Calculated properties

r2SCAN predicts that vacancy-mediated hafnium diffusion in cubic TiRu (space group No. 221) (occupying the Ti lattice site, associated with a missing Ti atom) has a Bader charge of Hf (at the transition state) of 1.49 e, a magnetic moment of Hf (at the transition state) of 0 μB, a relaxation volume (at the transition state) of 3.6 Å³ and a shortest Hf-Ru distance (at the transition state) of 2.45 Å.
binary-encounter-Bethe (BEB) theory on G0W0 levels//ωB97X-D3(BJ) predicts that gaseous Ir(acac)(CO)2 (name: (acetylacetonato)dicarbonyliridium) (remark: not checked against measurements) has an electron-impact ionization rate coefficient (Maxwellian electrons, kT = 2 eV) of 1e-15 m³/s, an electron-impact ionization rate coefficient (Maxwellian electrons, kT = 3 eV) of 6.7e-15 m³/s, an electron-impact ionization rate coefficient (Maxwellian electrons, kT = 5 eV) of 3.9e-14 m³/s and an electron-impact ionization rate coefficient (Maxwellian electrons, kT = 10 eV) of 1.9e-13 m³/s.
r2SCAN with semicore states gives a Ga atom (bonded to 6 O at 1.92 to 2.13 Å) in a-InGaZnO4 (cooling rate 3 K/ps) (defect-free quenched configuration #6) (remark: such values missed their lab check; a learned potential made the glass) a quadrupole coupling C_Q of ⁷¹Ga of 14.3 MHz.
DD-PBE0 predicts that interstitial N2 in amorphous In-Zn-O (In:Zn = 5:1) (remark: a learned potential made the glass; not checked against measurements; a lower hop is often missed; one hop doesn't show how mobile it is) has a standard deviation over sites beside voids of the lowest single-hop barrier (charge 0, N2 moves to another place) of 0.84 eV.
r2SCAN+rVV10 on rev-vdW-DF2 geometries predicts that an ordered monolayer of the phosphonic acid C6H6F9O3P (R-PO(OH)2 → RPO3H* + ½ H2, R = 1H,1H,2H,2H-perfluorohexyl) on Co(0001) (clean surface) (grafting density 3.81 molecules/nm², 2 per simulation cell) (remark: not checked against measurements) has a reaction energy per molecule (from the uncoated surface and the gas, negative if favourable) of -2.42 eV and a work function of the uncoated surface of 5.12 eV.
r2SCAN predicts that an O atom (bonded to 2 Ga and 1 Zn; 3.05 Å from the defect) at an O vacancy holding one H (charge +1; as H on metal; the missing O was bonded to 1 Ga and 3 Zn; nearest metals Ga at 1.8 Å, Zn at 2.0 Å, Zn at 2.5 Å, Zn at 2.7 Å and Ga at 3.2 Å) in amorphous Ga-Zn-O with Ga:Zn = 1:5 (remark: such values missed their lab check; a learned potential made the glass) has a quadrupole coupling C_Q of ¹⁷O of 4.71 MHz and a field-gradient asymmetry η of 0.64.
RPBE//rev-vdW-DF2 gives SiH(CH3)3* → SiH(CH3)2* + CH3* on Mo(110) precovered with 10.7 Si atoms/nm² (surface cell area 1.12 nm²) (remark: the reactant is unbound in this method, so this means little) an activation barrier from the adsorbed reactant of 1.55 eV.
RPBE ΔSCF on r2SCAN+rVV10 geometries predicts that a Ti atom (in I3Ti; bonded to 3 I, and to O and 2 Ir of the surface) of reacted TiI4 (split into I3Ti (on Ir and O) and I (on Ir)) on Ir(111), with a quarter layer of O in fcc hollows (2×2) (coverage 0.98 per nm²) (remark: its lab check passed, but had no case like this; its calibration, in a metal, may not carry over; other products may be lower; less sure for a transition metal in a compound) has a core-level Ti 2p3/2 binding energy (from the Fermi level, calibrated to one measured line) of 455.00 eV.